{"compound": "a-Al2O3 (7.2 OH/nm²)", "system": "reaction O-H* + WCl5 → O-WCl4* + HCl at a full inhibitor layer of acetylacetone (enol) (bound by Hacac + OH* → C5H7O2* + H2O; 3.6 per nm²), at a gas pressure of 10 Pa, in a 1.11 nm² simulation cell", "method": "transition-state theory on optB88-vdW//r²SCAN+rVV10", "remark": "not checked against measurements; a surface atom is drawn up, over an unknown barrier; an unconfirmed saddle; one patch of a glass that a learned potential made; the slab has a lower form; with estimated vibrations", "log10 of the net rate per site in s⁻¹ at 250 °C, ignoring competing reactions": -7.6, "log10 of the net rate per site in s⁻¹ at 400 °C, ignoring competing reactions": -6.1, "log10 of the net rate per site in s⁻¹ at 550 °C, ignoring competing reactions": -5.1}